Simulation summary

Formula & Symmetry & System & measured & Theory & Remark & Effective mass of electrons [m_0] \\
\hline
cubic calcium difluoride & - & - & - & LDA & - & 0.55 \\
Ag1 Sc1 Se2 & P-3m1, trigonal & -0.75% biaxial strain in the (0001) plane & - & AM05 & - & 0.38 \\
I4 K2 Mg1 & I4/mmm, tetragonal & - & - & r2SCAN & - & 0.64 \\
Be1 Cd1 Te3 Zn1 & P3m1, trigonal & - & - & PBEsol & - & 0.11 \\
ordered Mg0.5Hg0.5S & P-4m2, tetragonal & +1% biaxial strain in the (001) plane & - & r2SCAN & - & 0.18 \\
gallium monophosphide & - & - & electron mass = 0.35 m_e (zincblende) & PBEsol & - & 0.30 \\
fluorite-type strontium dichloride & Fm-3m, cubic & - & - & rSCAN & - & 0.39 \\
cristobalite-like germanium(IV) selenide & I-42d, tetragonal & - & - & PBEsol & - & 0.55 \\
hawleyite (cadmium monosulfide) & - & -1.5% biaxial strain in the (111) plane & unstrained CdS (P63mc): electron mass = 0.2 m_e (at Γ) & GLLB-SC & - & 0.17 \\
zincblende zinc monosulfide & - & at 7.5 GPa & ZnS (zincblende, F-43m) at ambient pressure: electron mass = 0.34 m_e (average mass at zone centre) & rSCAN & - & 0.21 \\
rocksalt lithium chloride & Fm-3m, cubic & at 4 GPa & - & r2SCAN & - & 0.42 \\
FeSi-type ruthenium monosilicide & - & - & - & PBEsol & doubtful: the gap is so narrow that the bands may be inverted & 0.92 \\